Computed values

ordered Cu3Ge0.5Si0.5 (P4/mmm) was studied in DFT-r2SCAN, where its 450 nm reflectance equals 44 %, its 550 nm reflectance equals 75 %, its 633 nm reflectance equals 86 % and its 650 nm reflectance equals 87 %. CGaLa2Y (P4/mmm) was studied in DFT-r2SCAN, where its 450 nm reflectance equals 48 %, its 550 nm reflectance equals 51 %, its 633 nm reflectance equals 49 % and its 650 nm reflectance equals 49 %. Ga7SiSr2 (P-4m2) was studied in DFT-r2SCAN, where its 450 nm reflectance equals 61 %, its 550 nm reflectance equals 58 %, its 633 nm reflectance equals 59 % and its 650 nm reflectance equals 59 %. Within DFT-r2SCAN, BaIn4Sn2 (P42/mnm) is found to have a 450 nm reflectance of 73 %, a 550 nm reflectance of 75 %, a 633 nm reflectance of 74 % and a 650 nm reflectance of 74 %. Within DFT-r2SCAN, Pt4Sb3SnSr2 (P-4m2) is found to have a 450 nm reflectance of 39 %, a 550 nm reflectance of 51 %, a 633 nm reflectance of 55 % and a 650 nm reflectance of 54 %. Ag4Ge3InSr2 (P-4m2) was studied in DFT-r2SCAN, where its 450 nm reflectance equals 34 %, its 550 nm reflectance equals 53 %, its 633 nm reflectance equals 68 % and its 650 nm reflectance equals 68 %. InLa2PtZn (P21/m) was studied in DFT-r2SCAN, where its 450 nm reflectance equals 47 %, its 550 nm reflectance equals 55 %, its 633 nm reflectance equals 54 % and its 650 nm reflectance equals 54 %. Ca2Rh4GeAs3 (P-4m2) was studied in DFT-r2SCAN, where its 450 nm reflectance equals 42 %, its 550 nm reflectance equals 50 %, its 633 nm reflectance equals 60 % and its 650 nm reflectance equals 61 %. Within DFT-r2SCAN, ordered Zr0.6Ti0.4 (C2/c) is found to have a 450 nm reflectance of 59 %, a 550 nm reflectance of 60 %, a 633 nm reflectance of 61 % and a 650 nm reflectance of 62 %. Within DFT-r2SCAN, Zr2O (P-31m) is found to have a 450 nm reflectance of 47 %, a 550 nm reflectance of 49 %, a 633 nm reflectance of 49 % and a 650 nm reflectance of 49 %. Within DFT-r2SCAN, CuGa3Pd2Zn3 (P-62m) is found to have a 450 nm reflectance of 66 %, a 550 nm reflectance of 65 %, a 633 nm reflectance of 67 % and a 650 nm reflectance of 67 %. ordered SrRh2Sn1.5Ge0.5 (P-4m2) was studied in DFT-r2SCAN, where its 450 nm reflectance equals 48 %, its 550 nm reflectance equals 54 %, its 633 nm reflectance equals 58 % and its 650 nm reflectance equals 60 %. Ga3SnZn2 (Cmcm) was studied in DFT-r2SCAN, where its 450 nm reflectance equals 87 %, its 550 nm reflectance equals 87 %, its 633 nm reflectance equals 88 % and its 650 nm reflectance equals 88 %. Within DFT-r2SCAN, Sc3MgAg4 (P4/mmm) is found to have a 450 nm reflectance of 45 %, a 550 nm reflectance of 45 %, a 633 nm reflectance of 52 % and a 650 nm reflectance of 53 %. MgRh2Sb (I4/mmm) was studied in DFT-r2SCAN, where its 450 nm reflectance equals 46 %, its 550 nm reflectance equals 45 %, its 633 nm reflectance equals 48 % and its 650 nm reflectance equals 48 %. CuPd4Sc2Sn (R-3m) was studied in DFT-r2SCAN, where its 450 nm reflectance equals 42 %, its 550 nm reflectance equals 36 %, its 633 nm reflectance equals 49 % and its 650 nm reflectance equals 52 %. Al2Mg2Tm3 (Cmmm) was studied in DFT-r2SCAN, where its 450 nm reflectance equals 54 %, its 550 nm reflectance equals 55 %, its 633 nm reflectance equals 55 % and its 650 nm reflectance equals 55 %. Pt3Te8 (R-3) was studied in r2SCAN+rVV10, where its 450 nm reflectance equals 53 %, its 550 nm reflectance equals 53 %, its 633 nm reflectance equals 57 % and its 650 nm reflectance equals 58 %. SrSbAs (P21/m) was studied in r2SCAN+rVV10, where its 450 nm reflectance equals 34 %, its 550 nm reflectance equals 31 %, its 633 nm reflectance equals 46 % and its 650 nm reflectance equals 48 %. Sc3Hf4Zr (Pmm2) was studied in DFT-r2SCAN, where its 450 nm reflectance equals 53 %, its 550 nm reflectance equals 53 %, its 633 nm reflectance equals 52 % and its 650 nm reflectance equals 52 %. Hf2ZnN (Cmcm) was studied in DFT-r2SCAN, where its 450 nm reflectance equals 50 %, its 550 nm reflectance equals 54 %, its 633 nm reflectance equals 53 % and its 650 nm reflectance equals 53 %. Cr5B2P (I4/mcm) was studied in DFT-r2SCAN, where its 450 nm reflectance equals 51 %, its 550 nm reflectance equals 55 %, its 633 nm reflectance equals 56 % and its 650 nm reflectance equals 57 %. Within DFT-r2SCAN, Al7Ga6 (C2/m) is found to have a 450 nm reflectance of 91 %, a 550 nm reflectance of 90 %, a 633 nm reflectance of 90 % and a 650 nm reflectance of 90 %. Sr2Ca3Rh2 (C2/m) was studied in DFT-r2SCAN, where its 450 nm reflectance equals 50 %, its 550 nm reflectance equals 49 %, its 633 nm reflectance equals 52 % and its 650 nm reflectance equals 52 %. LaRhTe (P3m1) was studied in DFT-r2SCAN, where its 450 nm reflectance equals 37 %, its 550 nm reflectance equals 42 %, its 633 nm reflectance equals 47 % and its 650 nm reflectance equals 49 %. O7Pt2Sr2 (Fd-3m) was studied in DFT-r2SCAN, where its 450 nm reflectance equals 33 %, its 550 nm reflectance equals 21 %, its 633 nm reflectance equals 18 % and its 650 nm reflectance equals 18 %. Au2RhZn (P4/mmm) was studied in DFT-r2SCAN, where its 450 nm reflectance equals 50 %, its 550 nm reflectance equals 50 %, its 633 nm reflectance equals 53 % and its 650 nm reflectance equals 54 %. Within DFT-r2SCAN, Ba2Si3Zn6 (P-62m) is found to have a 450 nm reflectance of 59 %, a 550 nm reflectance of 53 %, a 633 nm reflectance of 54 % and a 650 nm reflectance of 52 %. Ag2GaSc4Zn (R-3m) was studied in DFT-r2SCAN, where its 450 nm reflectance equals 44 %, its 550 nm reflectance equals 43 %, its 633 nm reflectance equals 45 % and its 650 nm reflectance equals 45 %. Within r2SCAN+rVV10, LaTe8Y6 (Fm-3m) is found to have a 450 nm reflectance of 23 %, a 550 nm reflectance of 19 %, a 633 nm reflectance of 12 % and a 650 nm reflectance of 11 %. HfMgRh2 (P4/mmm) was studied in DFT-r2SCAN, where its 450 nm reflectance equals 39 %, its 550 nm reflectance equals 50 %, its 633 nm reflectance equals 58 % and its 650 nm reflectance equals 59 %. Within DFT-r2SCAN, MnNi7 (Fm-3m) is found to have a 450 nm reflectance of 59 %, a 550 nm reflectance of 62 %, a 633 nm reflectance of 63 % and a 650 nm reflectance of 65 %.